DFT (r2SCAN) run on Li4Cu2SbAs (I-42d) finished: mass per unit volume = 5.08 g/cm3, formation energy with respect to competing phases = 44 meV per atom, cohesive energy Ec = 2.95 eV/atom
r²SCAN+rVV10 run on Al(SCN)S (P-1) finished: net magnetic moment μ = 0.0 Bohr magnetons per atom